Calculated properties

Q: What does PBE give for the (110) surface of Li3Cd [Fm-3m] (9.3 Å film) (remark: doubtful: it includes the strain energy of another functional's geometry)?
A: The surface energy σ is 0.6 J/m^2.

Q: What does PET-OMat-S (machine-learned potential) give for the (110) facet of Fe2 Mn1 Ni3 [Pmmm] (8.1 Å film)?
A: The surface energy σ is 2.0 J/m^2.

Task: estimate the rigid-ion Morse (force field) result for the (10-10) facet of Mg5 O6 Zn1 [P31m] (9.9 Å film).
Answer: surface energy σ 1.3 J/m^2

Task: estimate the PET-OMAD-S (machine-learned potential) result for the (11-20) facet of Al3 As3 Ga1 P1 [R3m] (8.0 Å film).
Answer: surface energy σ 0.8 J/m^2

Q: What does LDA give for the (110) surface of zinc-blende InSb [F-43m] (11.7 Å film) (remark: doubtful: it includes the strain energy of another functional's geometry)?
A: The surface energy σ is 0.5 J/m^2.

Q: What does PBEsol give for the (11-20) surface of AgGaNBr [R3m] (5.0 Å film)?
A: The surface energy σ is 0.6 J/m^2.

Task: estimate the PBEsol result for the (110) surface of Heusler TiCo2Sn [Fm-3m] (8.5 Å film).
Answer: surface energy σ 1.8 J/m^2

Task: estimate the PBE result for the (100) surface of HfCoNiSi2 [I-4m2] (3.7 Å film).
Answer: surface energy σ 2.3 J/m^2

Q: What does SevenNet-l3i5 (machine-learned potential) give for the (100) facet of La1 Si1 [Cmcm] (9.2 Å film)?
A: The surface energy σ is 1.0 J/m^2.

Task: estimate the PBEsol result for the (110) facet of Al1 As1 W1 [I4mm] (9.3 Å film).
Answer: surface energy σ 2.0 J/m^2

Q: What does PBE give for the (10-10) facet of hexagonal ReB2 [P6_3/mmc] (10.1 Å film)?
A: The surface energy σ is 3.2 J/m^2.

Task: estimate the PBE result for the (100) surface of ZrO2 [Pca21] (13.3 Å film).
Answer: surface energy σ 1.1 J/m^2
In the lab, ZrO2 (amorphous) shows a mean surface energy of 0.5 J/m² (surface in air, drop solution calorimetry).

Q: What does PBEsol give for the (11-20) facet of Al1 Ga1 O3 [R-3] (9.8 Å film)?
A: The surface energy σ is 1.8 J/m^2.

Task: estimate the PET-OMAD-S (machine-learned potential) result for the (11-20) facet of N2 Si1 Zn1 [R3m] (4.6 Å film).
Answer: surface energy σ 1.5 J/m^2

Q: What does SevenNet-0 (machine-learned potential) give for the (001) surface of Cu2GaAlO4 [Pnnm] (5.8 Å film)?
A: The surface energy σ is 0.9 J/m^2.

Task: estimate the PBEsol result for the (001) facet of rock salt MgSe (13.6 Å film).
Answer: surface energy σ 0.4 J/m^2

Q: What does PET-MAD-S 1.6 (machine-learned potential) give for the (11-20) surface of AuAgI2 [R3m] (4.6 Å film)?
A: The surface energy σ is 0.1 J/m^2.

Task: estimate the r2SCAN+rVV10 result for the (110) facet of N2 Sc1 Y1 [P4/mmm] (7.1 Å film) (remark: doubtful: it includes the strain energy of another functional's geometry).
Answer: surface energy σ 1.3 J/m^2

Q: What does PBEsol give for the (0001) surface of C40 CrSi2 [P6222] (4.2 Å film)?
A: The surface energy σ is 2.2 J/m^2.

Task: estimate the PET-OMAD-S (machine-learned potential) result for the (100) facet of C5 Hf1 Ta4 [C2/m] (13.7 Å film).
Answer: surface energy σ 3.9 J/m^2

Q: What does PBE give for the (001) facet of osbornite (TiN) (14.7 Å film) (remark: doubtful: it includes the strain energy of another functional's geometry)?
A: The surface energy σ is 1.3 J/m^2.

Task: estimate the MACE-MPA-0 (machine-learned potential) result for the (100) facet of Hf1 O4 Ti1 [C2/m] (15.2 Å film).
Answer: surface energy σ 0.9 J/m^2

Task: estimate the PBE result for the (001) facet of rock salt ZrN (9.1 Å film) (remark: doubtful: it includes the strain energy of another functional's geometry).
Answer: surface energy σ 1.4 J/m^2

Task: estimate the LDA result for the (11-20) facet of Al2 N1 P1 [P3m1] (6.9 Å film) (remark: doubtful: it includes the strain energy of another functional's geometry).
Answer: surface energy σ 0.6 J/m^2